First-principles data

Within r²SCAN, orthorhombic MoCo₂B₄ (Immm) (remark: not checked against measurements) is found to have an open-sheet share of the Fermi surface area of 96 % and a fraction of the total Fermi surface area in closed electron pockets of 4 %.